First-principles data

InGa3As2Sb2 (space group P3m1)
functional: r²SCAN
wavenumber of the lowest-lying optical phonon at the Brillouin zone centre (negative if imaginary): 32.86 cm^-1

omeiite (OsAs$_{2}$), +1.5% biaxial strain in the (010) plane
functional: MACE-MPA-0 (machine-learned potential)
wavenumber of the lowest-lying optical phonon at the Brillouin zone centre (negative if imaginary): 113.2 cm^-1